DFT-LDA run on TiHfAu in P-3m1, on the lattice of TiNbAu finished: DOS near EF (about ±0.2 eV) = 1.005 states/eV per atom
HSE06 hybrid DFT run on Zr5WC3 (zirconium tungsten carbide) in P3m1, No. 156 (remark: doubtful) finished: DOS near EF (about ±0.2 eV) = 0.470 states/eV per atom